Formula; Space group; System; Functional; Remark; Result
the gas-phase dissociative ionization e⁻ + V(O)Me → VO + CH3⁺ + 2 e⁻; -; -; PBE0-D3(BJ)//ωB97X-D3(BJ); not checked against measurements; thermodynamic energy threshold E_thr at 0 K 12.18 eV
Si(OH)3-OB(OH)2 + H3PO4 reaction in water (Si–O cleavage, borosilicate glass cluster model); -; explicit solvation by 3 further H2O, 1 mol dm⁻³ etchant, by an associative mechanism; PBE0-D3(BJ)/SMD//B3LYP-D4; "this method missed its lab check; the change with temperature is unreliable"; "common logarithm of the transition-state theory (TST) rate per bond per second in 1 molar etchant at 80 °C 2.7; common logarithm of the transition-state theory (TST) rate per bond per second in 1 molar etchant at 160 °C 2.4"
zincblende GaAs; -; K incorporated on the Ga sublattice (KGa), net charge -2, off-centre K in the optimised geometry; HSE06 hybrid DFT; "from a small supercell, whose images affect the defect strongly; rough, as an atom is too loosely held to be harmonic"; "on-site spring constant k_min of potassium in the most compliant direction 3.0 eV/Å²; middle eigenvalue of the on-site force-constant matrix of K 3.0 eV/Å²; K self-force constant along the stiffest principal axis 8.3 eV/Å²"
an O vacancy in amorphous Ga-Zn oxide (Ga:Zn = 1:1); -; mean over samples; HISS; "a learned potential made the glass; not checked against measurements"; E_CBM − ε(+2/0), each charge state in its own ground-state site 0.37 eV
AlH3F* → AlH3* + F* on the Al-terminated Al3Ta(110) surface; -; -; RPBE//rev-vdW-DF2; this method puts whole depositions too far uphill; reaction energy E_rxn, non-interacting separate adsorbates -0.03 eV
a-InGaZnO4 at a low density of 5.24 g/cm³; -; "O atom (bonded to 2 In and 1 Ga; 2.94 Å from the defect) at an O vacancy (charge +2; the missing O was bonded to 2 Ga and 1 Zn; nearest metals Zn at 1.7 Å, Ga at 2.6 Å, Ga at 2.8 Å, Ga at 3.6 Å and Ga at 3.7 Å)"; LAK on r²SCAN geometries; "such values missed their lab check; a learned potential made the glass; includes a lasting rearrangement of the glass"; NQCC C_Q for ¹⁷O 3.07 MHz
β-Si3N4; P63/m; C on Si's site next to Mg on Si's site, charge -1, C1 symmetry, local vibrational mode: the 3rd highest of 3 found about its light atoms, mostly of atoms other than the defect's C, in a phonon gap; RPBE at r²SCAN's lattice; "its lab check passed, but had no case like this; further local modes may be missing; may lie within the host's longitudinal optical band"; ν_harm 779 cm-1
fifth transition state in the aqueous cleavage of the Si-O bond of Si(NH2)3-OSiH3 (a cluster model of silicon oxynitride) by acid hydrolysis with H3O⁺; -; "3 further explicit waters, etchant at 1 mol/L, associative path; at this point: Si-O breaks"; ωB97M-V/SMD//B3LYP-D4; -; "Si-O Wiberg bond order (bond to the leaving group) 0.12; intrinsic atomic orbital partial charge on the central silicon atom 1.79 e; IAO charge on the leaving O -0.90 e"